Simulation summary

At the r2SCAN+U+rVV10 level, NiH2P2O6·6H2O (space group P21/c) shows an effective hole mass parallel to b of 8.7 m_0.

At the r2SCAN+rVV10 level, YFe (space group R-3m) shows a ΔEf of 0.16 eV per atom.

At the r2SCAN+rVV10 level, Ba6RhN2 (space group C2/m) shows a zz component of the Rh electric-field-gradient tensor in its principal axis system of 3.26 ×10²¹ V/m², a η of the EFG at Rh of 0.85, a zz component of the N electric-field-gradient tensor in its principal axis system of -0.61 ×10²¹ V/m², a η of the EFG at N of 0.22, a N quadrupolar coupling constant CQ (absolute value) of 0.301 MHz and a highest NQR transition frequency for N of 0.242 MHz.

According to r2SCAN+rVV10, BaSc2Sb2O (space group P4/mmm) has a shortest Sc–O bond length of 2.18 angstrom, a shortest Sc–Sb bond length of 2.97 angstrom and a shortest Ba–Sb bond length of 3.62 angstrom.

At the r²SCAN level, Ta2Ni3Rh3 (space group Pmmm) shows a C11 of 386 GPa, a C12 of 189 GPa, a C13 of 215 GPa, a C22 of 376 GPa, a C23 of 199 GPa and a C33 of 386 GPa.

According to r2SCAN+U+rVV10, CrBr2F2 (space group Cmmm) has a zz component of the Cr electric-field-gradient tensor in its principal axis system of 1.98 ×10²¹ V/m², a η of the EFG at Cr of 0.64, a Cr quadrupolar coupling constant CQ (absolute value) of 7.17 MHz, a highest NQR transition frequency for Cr of 3.82 MHz, a zz component of the Br electric-field-gradient tensor in its principal axis system of -45.4 ×10²¹ V/m² and a η of the EFG at Br of 0.89.

According to r2SCAN+rVV10, K2La2USe6 (space group C2/m) has a ΔEf of -1.91 eV per atom.

At the r²SCAN level, Ca2AuGa (space group Amm2) shows a density of states at the Fermi level with spin-orbit coupling of 0.74 per eV per atom.